[r²SCAN] Ag5B2Pt7 in #157: ΔE_f = -0.15 eV per atom
[r²SCAN] WCoB in Pnma: shear modulus G = 215 GPa, E-modulus = 536 GPa